(001) surface of tetragonal (P42/nmc) ZrO2, indexed on the primitive cell, with water at a chemical potential of -1.5 eV from a free molecule's energy at 0 K, lowest termination found; r²SCAN+rVV10 (remark: not checked against measurements); surface energy: 1.65 J/m²; water coverage: 0 H2O per nm²